## tetragonal VCaO3 (space group No. 99)
r2SCAN+U results
density: 4.05 g/cm³
experimental value: VCaO3 (perovskite type, Pnma): density 4.291 g/cm³ (X-ray cell volume)

## tetragonal SrBaSb (space group No. 139)
r2SCAN+rVV10 results
energy of formation: -1.12 eV per atom

## rhombohedral VNiNa2Cl6 (space group No. 146)
r2SCAN+U results
largest atomic moment: 2.47 μB
magnetisation: 0.05 T
lead of parallel spins over the best other order: -17 meV per magnetic atom

## orthorhombic NbRbB2O6 (space group No. 31)
r2SCAN+rVV10 results
density: 3.57 g/cm³
cohesive energy: 6.46 eV/atom

## hexagonal Pt3Fe2La (space group No. 191)
r2SCAN results
density: 12.98 g/cm³
energy above competing phases: 88 meV/atom
cohesive energy: 5.69 eV/atom
states at Fermi level: 0.51 per eV per atom

## Lu3Pt5Al6 (space group R-3m)
r2SCAN results
volume: 18.8 Å³ per atom

## cubic PbPtAc2 (space group No. 225)
r2SCAN results
net moment: 0.00 μB per atom

## hexagonal Lu5B3O12 (space group No. 176)
PBE0 results
theoretical band gap: 4.72 eV